| Formula | Symmetry | System | Theory | Remark | Result |
|---|---|---|---|---|---|
| near-surface O diffusion into the Si-terminated IrSi(011) slab | - | axes b < a < c, the most weakly bound atom of an adsorbed layer of 5.1 O atoms/nm² (4 per cell), with the others left on the surface, from its most stable site up to 2.15 Å deep to that 2.15 to 4.3 Å deep | r²SCAN+rVV10 on rescaled rev-vdW-DF2 geometries | not checked against measurements; the layer reconstructs the surface, and other reconstructions may be lower; a whole plane shifted sideways, so it may depend on the slab's size; metastable, as a structure with another adatom moved lies lower; the saddle leads to a state with a displaced host atom; the saddle leads to a state with another adatom moved; not the effective barrier, as the route passes a lower minimum that would trap the atom | E_TS − E_IS without zero-point energy 1.71 eV |
| the gas-phase ligand exchange TaHI4 + BH3 → TaH2I3 + BH2I | - | - | ωB97X-D3(BJ) | - | ΔS_r(T = 298 K, P = 1 bar) 24.5 J/(mol K); ΔZPE_rxn 1.4 kJ mol⁻¹ |
| N on O's site near the interface of amorphous Al2O3 on amorphous In3GaZn2O8 | - | 0.2 Å into the amorphous Al2O3 from interface 1, at a site bonded to 3 Al | TASK | one site in one model; shallow levels aren't counted | equilibrium charge state for E_F = E_VBM of a-In3GaZn2O8 2 e; most stable charge state when E_F lies at the CBM of a-In3GaZn2O8 -1 e |
| hexagonal La2O3 | P-3m1 | Al on La's site, charge +1, C1 but nearly Cs symmetry, local vibrational mode: the 3rd highest of 4, mostly of atoms other than the defect's Al | HSE06 at r²SCAN's lattice | its lab check passed, but had no case like this | ν_harm 664 cm-1 |
| freestanding (010)-oriented nonpolar Pbcn ZrO2 thin film with a thickness of 6 cation layers | - | indexed on a 5.0 × 5.6 × 5.2 Å cell, bare | r²SCAN+rVV10 | not checked against measurements; the Pbcn crystal isn't quite a minimum; it may have no barrier to the lower form; only metastable | surface energy σ (mean of both faces) 2.83 J/m^2; energy difference E − E_m (m: bulk monoclinic P21/c phase) 909.5 meV per cation; E_rel with respect to the lowest minimum located for this film 406 meV per cation |
| gaseous Ni(allyl)(hfac) | - | name: (allyl)(hexafluoroacetylacetonato)nickel | ωB97M-V without VV10//ωB97X-D3(BJ) | - | molecular dipole moment 2.87 D |
| the aqueous cleavage of the Si-O bond of Si(OH)2F-OSiH3 (a cluster model of SiO2) by HF | - | 2 further explicit waters, etchant at 1 mol/L, associative path | ωB97M-V/SMD//B3LYP-D4 | this method missed its lab check; the change with temperature is unreliable | maximum Gibbs energy rise from the reactants or any minimum to a later transition state at 80 °C 57.1 kJ mol⁻¹; log10 of the Eyring rate constant per bond (s⁻¹) at 80 °C and 1 M etchant 4.4 |
| the reaction OH* → H* + O* on Al-terminated Ni2Al3(10-11) | - | - | harmonic transition-state theory on optB88-vdW//rev-vdW-DF2 | the same calculation in rev-vdW-DF2 missed its lab check on barriers | log10 of the forward rate constant in s⁻¹ at 200 °C 5.9; log10 of the forward rate constant in s⁻¹ at 300 °C 7.1; log10 of the forward rate constant in s⁻¹ at 400 °C 7.9; log10(k_rev/s⁻¹) at 300 °C, per site at unit coverages -1.4 |